Q: What does r²SCAN+U give for Y4Cu2O9 in P-421c?
A: The magnetic moment is 0.0 μ_B/atom.